formula & space group & system & method & remark & result \\
\hline
ZrSeTe & #8 & As dopant on a Te site (AsTe) (site 1 of 4), 1 in 12 & r2SCAN+D3(BJ) & - & substitution energy 1.1 eV \\
P2WO8 & #12 & - & DD-r2SCANH & - & calculated widest gap near the Fermi level 5.073 eV; calculated gap between filled and empty levels 5.073 eV \\
Sr2MoO5 & C2/m & - & r²SCAN & - & lattice constant a 12.55 Å; lattice constant b 6.327 Å; lattice constant c 7.113 Å \\
In2Ga2Al3P7 & P1 & - & HSE06 & - & calculated widest gap near the Fermi level 2.197 eV; calculated gap between filled and empty levels 2.197 eV \\
WNbS3Se & #6 & neutral Nb vacancy (VNb), 36-atom cell & r2SCAN+D3(BJ)+SOC & - & density of states within about 0.4 eV of the Fermi level 0.436 states/eV per atom \\
Al6AgCu3Sc2 & #187 & - & r²SCAN & - & volume 16 Å³ per atom \\
ordered W0.5Mo0.5SSe & - & sheet & r²SCAN & doubtful & ionization potential 5.4 eV \\
GaPtCoSc & #216 & - & GGA-PBEsol & - & lattice constant a 6.137 Å; density 10.60 g/cm³; mean distance to the nearest neighbour 2.657 Å; shortest distance between two atoms 2.657 Å \\
Au4NiY5(101) surface & #123 & 10.3 Å film & r²SCAN & - & work function 3.6 eV \\
FeNb2(100) surface & #140 & 6.0 Å film & r²SCAN & - & mean distance to the nearest neighbour 2.518 Å; distance between the film's outermost nuclei 4.300 Å; shortest distance between two atoms 2.513 Å \\
MoSi2-type Au2Al & I4/mmm & Zn substituting for Al, 1 in 16 & GGA-PBEsol & - & density of states within about 0.4 eV of the Fermi level 0.260 states/eV per atom \\
RhPt5 & P4/mmm & - & PET-MAD-S 1.6 (machine-learned potential) & - & energy of formation 0.0 eV per atom \\